Within LDA, polar orthorhombic (Pca21) ZrO2 with Ce on 12.5% of the cation sites, with the dopants filling adjacent cation planes in turn, normal to the polar phase's a axis (stress-free, Zr28Ce4O64 cell) (remark: not checked against measurements) is found to have an average high-frequency dielectric constant ε∞ of 5.81.

Within LDA, cation-codoped polar orthorhombic Hf0.5Zr0.5O2 containing Al (3.12% of cation sites) and P (3.12% of cation sites) (σ = 0, single SQS configuration, Hf15Zr15AlPO64) (remark: not checked against measurements) is found to have an average high-frequency dielectric constant ε∞ of 5.18.